| Crystal | Space group | Case | Functional | Remark | Result |
|---|---|---|---|---|---|
| InAl2N3 | Imm2 | - | DFT-PBEsol | - | calculated largest eigenvalue gap in the neighborhood of the Fermi level 1.732 eV; calculated energy of the lowest unoccupied state relative to the highest occupied state 1.732 eV |
| Ni-Al compound Ni7Al3 | C2/m | (010) facet, 5.4 Å slab | DFT-r2SCAN | - | E_vac − EF 4.75 eV |
| MgSiPAs | I212121 | Te substituting for As, 1 in 10 | SevenNet-0 (machine-learned potential) | - | substitution energy E_sub -0.03 eV |
| Cu-Zn-Al compound Cu2ZnAl2 | Pmmn | (100) facet, 6.1 Å slab | HISS | doubtful | E_vac − EF 4.48 eV |